Computed values

RbCd3HgAs3 [Pmm2]; LAK (remark: doubtful: it includes the strain energy of another functional's geometry); energy of mixing from RbHg4As3 and RbCd4As3 in the P4/mmm structure: 12.46 meV/atom
RbCdHg3As3 [Pmm2]; PBEsol+D3(BJ) (remark: doubtful: it includes the strain energy of another functional's geometry); energy of mixing from RbHg4As3 and RbCd4As3 in the P4/mmm structure: 26.57 meV/atom
RbCd2Hg2As3 [P-4m2]; PBE (remark: doubtful: the cell and its end members may not have kept one structure); energy of mixing from RbHg4As3 and RbCd4As3 in the P4/mmm structure: 52.13 meV/atom